First-principles data

Formula & Space group & Case & Theory & Remark & Result \\
\hline
the reaction SiH2I2* → SiHI2* + H* on Si-terminated PtSi(011) (axes b < a < c) precovered with 6.3 I per nm² & - & 1.58 nm² cell & rev-vdW-DF2 & this method missed its lab check on clean surfaces' barriers; the surface itself rearranges & E$_a$ from the adsorbed reactant 1.86 eV; transition-state energy relative to the separately adsorbed products 1.14 eV \\
the aqueous cleavage of the Si-N bond of Si(NHSiH3)(NH2)2-NH2 (a cluster model of silicon nitride) by H3PO4 & - & 3 further explicit waters, etchant at 1 mol/L, associative path & LC-ωPBE-D3(BJ)/SMD//B3LYP-D4 & this method missed its lab check & Gibbs free energy of the fourth intermediate (adduct) relative to the separated reactants at 25 °C -63.1 kJ mol⁻¹; ΔG for forming the fifth intermediate, an adduct, from the separate reactants at 25 °C -115.2 kJ mol⁻¹ \\
TiSi2 & Fddd & free-standing 1.24 nm thick (111) film, with a the shortest axis and c the longest, 20 atomic layers, both faces Si-terminated and cut 0.28 Å above the next Si layer, with 4.4 H atoms/nm² adsorbed in an ordered layer on the top face & PBEsol on rescaled r2SCAN geometries & not checked against measurements; for the clean film: partly reconstructed from the ideal cut & E$_{ads}$ per H atom (vs. ½ H$_2$, negative = exothermic, ZPE excluded) -0.36 eV \\
low quartz (silicon(IV) oxide) & - & N-Zr pair ($\mathrm{N_{O}}$–$\mathrm{Zr_{Si}}$), charge +2, spin 1/2, about C1 symmetry, nucleus: Si with 3 O at 1.58 to 1.69 Å and 1 N at 1.79 Å, 1.79 Å from the atom with the most spin & hybrid DFT (HSE06) & the isotropic part lacks core polarization & ²⁹Si HFC A$_{xx}$ (principal value of smallest magnitude) 11.5 MHz; ²⁹Si A-tensor principal component of second-largest magnitude 15.8 MHz; largest-magnitude principal value of the ²⁹Si hyperfine tensor 16.9 MHz \\